- reaction MoO2(acac)2* → MoO2(CH3C(O)CHC(CH2)O)(acac)* + H* on Mo(321), acac: acetylacetonate: r2SCAN+rVV10//rev-vdW-DF2 (remark: this method puts whole depositions too far uphill) reaction energy E<sub>rxn</sub>, non-interacting separate adsorbates -2.08 eV
- the reaction CH3C(O)O* + O* → CH2C(O)O* + OH* on Ru(10-15): optB88-vdW//rev-vdW-DF2 (remark: not checked against measurements) reaction energy E<sub>rxn</sub>, non-interacting separate adsorbates 0.62 eV
- amorphous SiO<sub>2</sub> film surface with an areal OH density of 4.1/nm², reaction CF3C2H4SH → C3H4F3S* + H* (by S-H scission, opening one of the surface's Si-O bonds), 1.45 nm² periodic slab model: optB88-vdW//r2SCAN+rVV10 (remark: not checked against measurements; one patch of a glass that a learned potential made; the slab has a lower form) ΔE, separated reactants → adsorbed products -0.51 eV